AcBi3S6 (space group P21/m), S vacancy, site 2e at 0.1 0.25 0.93
functional: r2SCAN+rVV10 with HSE06 band edges
remark: further charges may be stable
(0/+2) charge transition level above the VBM: 1.11 eV
(0/+2) charge transition level below the CBM: 0.93 eV